Simulation summary

HSE06 run on c-Si, platinum-arsenic pair (Pt_Si–As_Si), charge 0, spin 1/2, about Cs symmetry, nucleus: Pt with 3 Si at 2.31 to 2.33 Å and 1 As at 2.43 Å, part of the defect and with the most spin (remark: transition-metal guests' couplings missed their lab check; much of the isotropic part may be the PAW potential's error; the orbital term is left out, and may be large) finished: principal component of A(¹⁹⁵Pt) with the smallest absolute value = 259 MHz, platinum-195 hyperfine interaction principal value of second-largest magnitude = -511 MHz, principal component of A(¹⁹⁵Pt) with the largest absolute value = -705 MHz, core-polarization part of the isotropic ¹⁹⁵Pt hyperfine coupling = -125 MHz